Calculated properties

rhombohedral Ag1 In1 Li4 Sn2 (R3̄m), uniaxially strained by +1.5% along [112̄0]
functional: DFT (PBE)
average Poisson strain: -0.389 %

trigonal IrTe₂, uniaxially strained by +0.75% along [112̄0]
functional: PBE+D3(BJ)
average Poisson strain: -0.286 %

rhombohedral ordered Sc₀.₇₅In₀.₂₅N (R3̄m), uniaxially strained by -3% along [0001]
functional: DFT (PBEsol)
average Poisson strain: 0.644 %

Ti2NbN3 (P-3m1), -1.5% uniaxial strain along [0001]
functional: DFT (PBE)
average Poisson strain: 0.481 %

hexagonal Al1 Hf1 N3 Ti3 (P6̄m2), uniaxially strained by -1% along [112̄0]
functional: DFT (PBEsol)
average Poisson strain: 0.223 %

ZrNb5CN5 (P4mm), -1.6% uniaxial strain along [001]
functional: DFT (PBEsol)
average Poisson strain: 0.263 %

MnCo6Pt (P4/mmm), -1% uniaxial strain along [110]
functional: DFT (PBEsol)
remark: doubtful
average Poisson strain: 0.243 %

rhombohedral S8 Sn3 Ti1 (R3̄m), uniaxially strained by +2% along [11̄00]
functional: DFT (r2SCAN)
average Poisson strain: -0.444 %

D022 VNi₃, uniaxially strained by -0.5% along [001]
functional: DFT (PBEsol)
average Poisson strain: 0.173 %

trigonal Bi2 O6 Sr1 (P3̄1m), uniaxially strained by -3% along [0001]
functional: DFT (PBEsol)
average Poisson strain: 0.575 %

WMo2C3 (P-6m2), +2% uniaxial strain along [1-100]
functional: DFT (r2SCAN)
average Poisson strain: -0.392 %

trigonal ordered Cd₀.₅Hg₀.₅Se (P3m1), uniaxially strained by -1.5% along [11̄00]
functional: DFT (PBE)
average Poisson strain: 0.530 %

CoNiSi4 (P4/mmm), +1% uniaxial strain along [001]
functional: DFT (PBE)
average Poisson strain: -0.383 %

tetragonal As2 In6 P3 Sb1 (P4̄m2), uniaxially strained by -2.4% along [110]
functional: DFT (PBEsol)
average Poisson strain: 0.887 %

tetragonal ordered Sn₀.₂₅Ge₀.₇₅ (P4̄m2), uniaxially strained by +1% along [110]
functional: DFT (PBEsol)
average Poisson strain: -0.292 %

Cr₂GaC MAX phase, uniaxially strained by +1.5% along [11̄00]
functional: DFT (PBEsol)
average Poisson strain: -0.345 %

trigonal ordered PtS₁.₄Se₀.₆ (P3m1), uniaxially strained by +0.8% along [11̄00]
functional: rev-vdW-DF2
average Poisson strain: -0.351 %

tetragonal O2 Pb1 Sn1 (P4mm), uniaxially strained by +2% along [001]
functional: PBE+D3(BJ)
average Poisson strain: -0.209 %

trigonal Co3 Ni2 Pd5 (P3m1), uniaxially strained by +1.5% along [112̄0]
functional: DFT (PBE)
average Poisson strain: -0.490 %

Pt3SSe5 (P3m1), -1.5% uniaxial strain along [11-20]
functional: PBE+D3(BJ)
average Poisson strain: 0.615 %

Au4MnO4 (I-42m), -1.5% uniaxial strain along [001]
functional: DFT (PBE)
average Poisson strain: 0.597 %

tetragonal Co1 Fe2 Mn1 Ni8 (P4/mmm), uniaxially strained by -1.5% along [001]
functional: DFT (PBE)
average Poisson strain: 0.565 %

hexagonal Cu3 La1 Pt2 (P6/mmm), uniaxially strained by +0.8% along [11̄00]
functional: DFT (r2SCAN)
average Poisson strain: -0.261 %

hexagonal As2 Lu1 P1 Zn3 (P6̄m2), uniaxially strained by +0.5% along [0001]
functional: DFT (LDA)
average Poisson strain: -0.050 %

tetragonal Bi1 Br1 Cl5 Cs2 In1 (I4mm), uniaxially strained by -2.25% along [001]
functional: DFT (PBE)
average Poisson strain: 0.215 %

rhombohedral Ga1 In1 O3 (R3c), uniaxially strained by +3% along [0001]
functional: DFT (PBEsol)
average Poisson strain: -0.623 %

rhombohedral Al2 O3 (R3m), uniaxially strained by -1.5% along [112̄0]
functional: DFT (PBE)
average Poisson strain: 0.500 %

hexagonal Mo1 P1 (P6̄m2), uniaxially strained by -0.8% along [0001]
functional: DFT (PBEsol)
average Poisson strain: 0.267 %

tetragonal Pt1 W1 (P4/mmm), uniaxially strained by -3% along [110]
functional: DFT (PBE)
average Poisson strain: 1.236 %

GeSi2N4 (R3m), +1.2% uniaxial strain along [1-100]
functional: DFT (PBE)
average Poisson strain: -0.206 %

HfVSSe3 (P3m1), -0.5% uniaxial strain along [1-100]
functional: PBE+D3(BJ)
average Poisson strain: 0.107 %

Ni4Zn (R-3m), -0.8% uniaxial strain along [0001]
functional: DFT (PBE)
average Poisson strain: 0.216 %